DFT results

Compound, System, Method, Remark, Average length of the stretching bonds [Å]
amorphous SiO2 with 4.1 OH per nm², "band of the O-H stretch of hydrogen-bonded OH bonded to Si (the lower in wavenumber of 2 such; one mode per cell) at the reacting site before the step O-H* + SiMe3(OMe) → O-SiMe2(OMe)* + CH4, 1.5 nm² cell", PBEsol, "one small patch, and a learned potential made the glass", 0.993
bare amorphous InGaZnO4, "band of the Al-O stretch of O bonded to Al and two Zn (one mode per cell) at the reacting site after the step AlMe2* → AlMe* + Me* (earlier: AlMe3 monomer dissociates at its bond to Me), 1.2 nm² cell", rev-vdW-DF2, "one small patch, and a learned potential made the glass; the product may have lower forms", 1.738
β-Si₃N₄(0001) covered with NH₂ (6.0 nm⁻²) and NH (6.0 nm⁻²), "band of the symmetric N-H stretch of weakly hydrogen-bonded NH2 bonded to Si (5 modes per cell) at the reacting site before the step N-MoF5* + NH3 → N-MoF4(NH2)* + HF (earlier: MoF6 binds at N-H and loses F as HF; one surface proton had also moved), 1.5 nm² surface cell", rev-vdW-DF2, -, 1.022